Computed values

Task: estimate the r²SCAN result for a trivalent germanium defect (bonded to two Ge and one O) capped with Cl near the (001) Ge/HfO<sub>2</sub> interface (0.3 Å into the Ge from interface 2, the lower (001) face of Ge against HfO2) (remark: one site in one model; shallow levels aren't counted; a lower structure may be missing).
Answer: defect charge stable across the Ge bandgap 0.00 e